Q: What does HSE06 hybrid DFT give for a (101)-oriented surface of tetragonal silver cadmium iodide (space group I-42m) (5.7 Å thick film)?
A: The electron affinity χ is 3.2 eV.

Task: estimate the r²SCAN+D3(BJ) result for a sheet of delta-gallium selenide (3-layer slab).
Answer: electron affinity χ 3.7 eV
Experiment gives GaSe (phase not stated) an electron affinity of 3.35 eV.